First-principles data

DFT-PBEsol predicts that U3O8 (No. 162) has a ΔEf of -2.94 eV per atom. In experiments on U3O8 (Amm2), the formation enthalpy is -854.4 kcal/mol (298 K, combustion calorimetry). rVV10 gives C8H18N4O6 (No. 14) a calculated Eg^dir of 3.536 eV.